Computed values

[r2SCAN+rVV10] tetragonal (P42/nmc) HfO2 with Y on 6.25% of the cation sites, Gd on 6.25% of the cation sites and compensating vacancies on 3.12% of the O sites, stress-free, one quasi-random Hf28Y2Gd2O62 cell (remark: the tetragonal cell is distorted, and is tetragonal only on average): average bond length of Y = 2.308 angstrom, average bond length of Gd = 2.381 angstrom